DFT results

r2SCAN + spin-orbit coupling gives Ca3Au intermetallic [Pnma] (DFT-r2SCAN optimised structure, c_0 < a_0 < b_0) a ballistic conductance per area (across the (111) plane) of 0.281 ×10¹⁵ S/m².
PBEsol gives La2Zn17 intermetallic [R-3m] (r2SCAN-relaxed structure) a ballistic conductance per area (across the (0001) plane) of 0.352 ×10¹⁵ S/m², a ballistic conductance per area (across the (10-10) plane) of 0.345 ×10¹⁵ S/m², a ballistic conductance per area (across the (11-20) plane) of 0.340 ×10¹⁵ S/m² and a ballistic conductance per area (across the (10-11) plane) of 0.348 ×10¹⁵ S/m².
LAK predicts that palladium boride (Pd3B) [Pnma] (DFT-r2SCAN optimised structure, c_0 < a_0 < b_0) has a ballistic conductance per area (across the (001) plane) of 0.611 ×10¹⁵ S/m², a ballistic conductance per area (across the (100) plane) of 0.461 ×10¹⁵ S/m², a ballistic conductance per area (across the (010) plane) of 0.615 ×10¹⁵ S/m², a ballistic conductance per area (across the (110) plane) of 0.532 ×10¹⁵ S/m², a ballistic conductance per area (across the (101) plane) of 0.559 ×10¹⁵ S/m² and a ballistic conductance per area (across the (011) plane) of 0.629 ×10¹⁵ S/m².
r2SCAN gives β-ZrSi (remark: not checked against measurements) a ballistic conductance per area (across the (111) plane) of 0.313 ×10¹⁵ S/m² and a ballistic conductance per area (mean over all planes) of 0.322 ×10¹⁵ S/m².
HSE06 predicts that titanium tin antimonide (TiSnSb) [Fddd] (r2SCAN-relaxed structure, a < b < c) has a ballistic conductance per area (across the (001) plane) of 0.276 ×10¹⁵ S/m², a ballistic conductance per area (across the (100) plane) of 0.356 ×10¹⁵ S/m², a ballistic conductance per area (across the (010) plane) of 0.375 ×10¹⁵ S/m², a ballistic conductance per area (across the (110) plane) of 0.367 ×10¹⁵ S/m², a ballistic conductance per area (across the (101) plane) of 0.353 ×10¹⁵ S/m² and a ballistic conductance per area (across the (011) plane) of 0.361 ×10¹⁵ S/m².
PBEsol gives Mg2Ir5B2As [P4/mbm] (r2SCAN-relaxed structure) a ballistic conductance per area (across the (001) plane) of 0.659 ×10¹⁵ S/m², a ballistic conductance per area (across the (100) plane) of 0.297 ×10¹⁵ S/m², a ballistic conductance per area (across the (110) plane) of 0.295 ×10¹⁵ S/m², a ballistic conductance per area (across the (101) plane) of 0.633 ×10¹⁵ S/m² and a ballistic conductance per area (across the (111) plane) of 0.613 ×10¹⁵ S/m².
HSE06 predicts that LaPt [Cmcm] (remark: not checked against measurements) has a ballistic conductance per area (across the (001) plane) of 0.764 ×10¹⁵ S/m², a ballistic conductance per area (across the (100) plane) of 0.596 ×10¹⁵ S/m², a ballistic conductance per area (across the (010) plane) of 0.515 ×10¹⁵ S/m², a ballistic conductance per area (across the (110) plane) of 0.605 ×10¹⁵ S/m², a ballistic conductance per area (across the (101) plane) of 0.714 ×10¹⁵ S/m² and a ballistic conductance per area (across the (011) plane) of 0.730 ×10¹⁵ S/m².
RPBE gives MnP-type PdSi [Pnma] (remark: not checked against measurements) a ballistic conductance per area (across the (111) plane) of 0.544 ×10¹⁵ S/m² and a ballistic conductance per area (mean over all planes) of 0.534 ×10¹⁵ S/m².
r2SCAN + spin-orbit coupling predicts that LuAg4 intermetallic [I4/m] (r2SCAN-relaxed structure) has a ballistic conductance per area (across the (001) plane) of 0.469 ×10¹⁵ S/m², a ballistic conductance per area (across the (100) plane) of 0.442 ×10¹⁵ S/m², a ballistic conductance per area (across the (110) plane) of 0.461 ×10¹⁵ S/m², a ballistic conductance per area (across the (101) plane) of 0.493 ×10¹⁵ S/m² and a ballistic conductance per area (across the (111) plane) of 0.503 ×10¹⁵ S/m².
r2SCAN predicts that La3Pt4Zn4 intermetallic [Immm] (r2SCAN-relaxed structure, a < b < c) has a ballistic conductance per area (across the (001) plane) of 0.300 ×10¹⁵ S/m², a ballistic conductance per area (across the (100) plane) of 0.489 ×10¹⁵ S/m², a ballistic conductance per area (across the (010) plane) of 0.405 ×10¹⁵ S/m², a ballistic conductance per area (across the (110) plane) of 0.486 ×10¹⁵ S/m², a ballistic conductance per area (across the (101) plane) of 0.481 ×10¹⁵ S/m² and a ballistic conductance per area (across the (011) plane) of 0.382 ×10¹⁵ S/m².
r2SCAN gives lithium lanthanum germanide (Li4La3Ge4) [Immm] (r2SCAN-relaxed structure, a < b < c) a ballistic conductance per area (across the (111) plane) of 0.245 ×10¹⁵ S/m².
HSE06 predicts that ScNi intermetallic [Pm-3m] (r2SCAN-relaxed structure) has a ballistic conductance per area (across the (001) plane) of 0.923 ×10¹⁵ S/m², a ballistic conductance per area (across the (110) plane) of 1.05 ×10¹⁵ S/m² and a ballistic conductance per area (across the (111) plane) of 1.11 ×10¹⁵ S/m².
LAK gives B19 MoIr (remark: not checked against measurements) a ballistic conductance per area (across the (111) plane) of 1.12 ×10¹⁵ S/m² and a ballistic conductance per area (mean over all planes) of 1.08 ×10¹⁵ S/m².
RPBE predicts that cubic TaC (remark: not checked against measurements) has a ballistic conductance per area (across the (001) plane) of 0.929 ×10¹⁵ S/m², a ballistic conductance per area (across the (110) plane) of 1.06 ×10¹⁵ S/m², a ballistic conductance per area (across the (111) plane) of 1.12 ×10¹⁵ S/m² and a ballistic conductance per area (mean over all planes) of 1.06 ×10¹⁵ S/m².
r2SCAN gives MgZr2 intermetallic [R-3m] (r2SCAN-relaxed structure) a ballistic conductance per area (across the (0001) plane) of 0.163 ×10¹⁵ S/m², a ballistic conductance per area (across the (10-10) plane) of 0.441 ×10¹⁵ S/m², a ballistic conductance per area (across the (11-20) plane) of 0.451 ×10¹⁵ S/m² and a ballistic conductance per area (across the (10-11) plane) of 0.438 ×10¹⁵ S/m².
LAK gives CaAu5 intermetallic [F-43m] (r2SCAN-relaxed structure) a ballistic conductance per area (across the (001) plane) of 0.371 ×10¹⁵ S/m², a ballistic conductance per area (across the (110) plane) of 0.374 ×10¹⁵ S/m² and a ballistic conductance per area (across the (111) plane) of 0.376 ×10¹⁵ S/m².
r2SCAN gives Heusler AgAuZn2 (r2SCAN-relaxed structure) a ballistic conductance per area (across the (001) plane) of 0.883 ×10¹⁵ S/m², a ballistic conductance per area (across the (110) plane) of 0.863 ×10¹⁵ S/m² and a ballistic conductance per area (across the (111) plane) of 0.895 ×10¹⁵ S/m².
PBEsol gives AlB2-type VB2 [P6/mmm] (r2SCAN-relaxed structure) a ballistic conductance per area (across the (0001) plane) of 1.17 ×10¹⁵ S/m², a ballistic conductance per area (across the (10-10) plane) of 1.01 ×10¹⁵ S/m², a ballistic conductance per area (across the (11-20) plane) of 1.02 ×10¹⁵ S/m² and a ballistic conductance per area (across the (10-11) plane) of 1.06 ×10¹⁵ S/m².
HSE06 gives stage-1 LiC6 (r2SCAN-relaxed structure) a ballistic conductance per area (across the (0001) plane) of 0.317 ×10¹⁵ S/m², a ballistic conductance per area (across the (10-10) plane) of 0.704 ×10¹⁵ S/m², a ballistic conductance per area (across the (11-20) plane) of 0.693 ×10¹⁵ S/m² and a ballistic conductance per area (across the (10-11) plane) of 0.537 ×10¹⁵ S/m².
r2SCAN + spin-orbit coupling predicts that TaRu [P4/mmm] (r2SCAN structure) (remark: the lattice has imaginary phonons at 295 K in one or more functionals) has a ballistic conductance per area (across the (001) plane) of 1.31 ×10¹⁵ S/m², a ballistic conductance per area (across the (100) plane) of 1.05 ×10¹⁵ S/m², a ballistic conductance per area (across the (110) plane) of 1.07 ×10¹⁵ S/m², a ballistic conductance per area (across the (101) plane) of 1.25 ×10¹⁵ S/m² and a ballistic conductance per area (across the (111) plane) of 1.23 ×10¹⁵ S/m².
PBEsol gives CaCu5-type SrCu5 [P6/mmm] (remark: not checked against measurements) a ballistic conductance per area (across the (0001) plane) of 0.851 ×10¹⁵ S/m², a ballistic conductance per area (across the (10-10) plane) of 0.608 ×10¹⁵ S/m², a ballistic conductance per area (across the (11-20) plane) of 0.636 ×10¹⁵ S/m², a ballistic conductance per area (across the (10-11) plane) of 0.824 ×10¹⁵ S/m² and a ballistic conductance per area (mean over all planes) of 0.737 ×10¹⁵ S/m².
r2SCAN gives β-WB [Cmcm] (DFT-r2SCAN optimised structure, c_0 < a_0 < b_0) a ballistic conductance per area (across the (001) plane) of 1.23 ×10¹⁵ S/m², a ballistic conductance per area (across the (100) plane) of 0.925 ×10¹⁵ S/m², a ballistic conductance per area (across the (010) plane) of 0.984 ×10¹⁵ S/m², a ballistic conductance per area (across the (110) plane) of 0.945 ×10¹⁵ S/m², a ballistic conductance per area (across the (101) plane) of 1.06 ×10¹⁵ S/m² and a ballistic conductance per area (across the (011) plane) of 1.19 ×10¹⁵ S/m².
r2SCAN + spin-orbit coupling gives Pt5SiSb [P4/mmm] (r2SCAN structure) a ballistic conductance per area (across the (001) plane) of 0.535 ×10¹⁵ S/m², a ballistic conductance per area (across the (100) plane) of 0.341 ×10¹⁵ S/m², a ballistic conductance per area (across the (110) plane) of 0.380 ×10¹⁵ S/m², a ballistic conductance per area (across the (101) plane) of 0.424 ×10¹⁵ S/m² and a ballistic conductance per area (across the (111) plane) of 0.409 ×10¹⁵ S/m².
r2SCAN + spin-orbit coupling predicts that BaZnSn intermetallic [P63/mmc] (r2SCAN-relaxed structure) has a ballistic conductance per area (across the (0001) plane) of 0.0495 ×10¹⁵ S/m², a ballistic conductance per area (across the (10-10) plane) of 0.0885 ×10¹⁵ S/m², a ballistic conductance per area (across the (11-20) plane) of 0.0889 ×10¹⁵ S/m² and a ballistic conductance per area (across the (10-11) plane) of 0.0844 ×10¹⁵ S/m².
HSE06 predicts that 2H Cu3Al martensite (geometry optimized at the r²SCAN level, axis convention a < c < b) has a ballistic conductance per area (across the (111) plane) of 0.991 ×10¹⁵ S/m².
r2SCAN gives lanthanum aluminum germanide (LaAlGe) [I41md] (r2SCAN-relaxed structure) a ballistic conductance per area (across the (001) plane) of 0.0520 ×10¹⁵ S/m², a ballistic conductance per area (across the (100) plane) of 0.0664 ×10¹⁵ S/m², a ballistic conductance per area (across the (110) plane) of 0.0709 ×10¹⁵ S/m², a ballistic conductance per area (across the (101) plane) of 0.0662 ×10¹⁵ S/m² and a ballistic conductance per area (across the (111) plane) of 0.0707 ×10¹⁵ S/m².
HSE06 gives HfRh [Pm-3m] (r2SCAN structure) (remark: the lattice has imaginary phonons at 295 K in one or more functionals) a ballistic conductance per area (across the (001) plane) of 1.09 ×10¹⁵ S/m², a ballistic conductance per area (across the (110) plane) of 1.19 ×10¹⁵ S/m² and a ballistic conductance per area (across the (111) plane) of 1.24 ×10¹⁵ S/m².
HSE06 predicts that C14 HfOs2 (r2SCAN-relaxed structure) has a ballistic conductance per area (across the (0001) plane) of 0.554 ×10¹⁵ S/m², a ballistic conductance per area (across the (10-10) plane) of 0.377 ×10¹⁵ S/m², a ballistic conductance per area (across the (11-20) plane) of 0.381 ×10¹⁵ S/m² and a ballistic conductance per area (across the (10-11) plane) of 0.441 ×10¹⁵ S/m².
r2SCAN + spin-orbit coupling predicts that AgCd intermetallic [Pm-3m] (r2SCAN-relaxed structure) (remark: the lattice has imaginary phonons at 295 K in one or more functionals) has a ballistic conductance per area (across the (001) plane) of 0.829 ×10¹⁵ S/m², a ballistic conductance per area (across the (110) plane) of 0.804 ×10¹⁵ S/m² and a ballistic conductance per area (across the (111) plane) of 0.854 ×10¹⁵ S/m².
r2SCAN + spin-orbit coupling gives LaNiSn intermetallic [Pnma] (r2SCAN-relaxed structure, b < c < a) a ballistic conductance per area (across the (111) plane) of 0.324 ×10¹⁵ S/m².
r2SCAN gives 413 MAX phase AlTi4N3 (r2SCAN-relaxed structure) a ballistic conductance per area (across the (0001) plane) of 0.134 ×10¹⁵ S/m², a ballistic conductance per area (across the (10-10) plane) of 0.137 ×10¹⁵ S/m², a ballistic conductance per area (across the (11-20) plane) of 0.138 ×10¹⁵ S/m² and a ballistic conductance per area (across the (10-11) plane) of 0.138 ×10¹⁵ S/m².
HSE06 gives calcium iridium silicide (Ca3Ir4Si4) [I-43m] (r2SCAN-relaxed structure) a ballistic conductance per area (across the (001) plane) of 0.233 ×10¹⁵ S/m², a ballistic conductance per area (across the (110) plane) of 0.242 ×10¹⁵ S/m² and a ballistic conductance per area (across the (111) plane) of 0.247 ×10¹⁵ S/m².